Computed values

DFT-PBEsol gives the rhombohedral Mg2Pb3S3Se2 (11-20) surface (R-3m, no. 166) (film thickness 6.0 Å) an E_vac − E_CBM of 4.37 eV.